First-principles data

r²SCAN+D3(BJ) predicts that ZrSiP$_{2}$I$_{2}$ [Pm] (at 0.5 GPa) has a cell volume per atom of 29.2 A^3/atom.
DFT-PBE gives BaAl$_{4}$ [I4/mmm] (-1.5% biaxial strain in the (100) plane) a cell volume per atom of 23.3 A^3/atom.